According to HSE06 on r2SCAN geometries, the recoil ejection of Cl from the surface of monoclinic HfO2(-111), OH-terminated with 2.3 terminal and 2.3 bridging groups per nm², to which 0.8 HCl per nm² were added (T = 0 K, cell area A = 1.31 nm², outward recoil ⊥ surface, outermost Cl bound to 1 surface Hf) (remark: not checked against measurements) has a frozen-atom removal energy (to take neutral Cl far away with every atom frozen) of 5.42 eV.